First-principles data

At the DD-PBE0 on HSE06 geometries level, substitutional platinum in Si-I (charge -1, spin 1/2, about C1 symmetry, nucleus: Pt with 4 Si at 2.31 to 2.34 Å, part of the defect and with the most spin) (remark: transition-metal guests' couplings missed their lab check; not the lowest state that a search found; the ground state is unsure; the orbital term is left out, and may be large) shows an axial component (A∥ − A_iso)/2 of the ¹⁹⁵Pt hyperfine tensor of 242 MHz.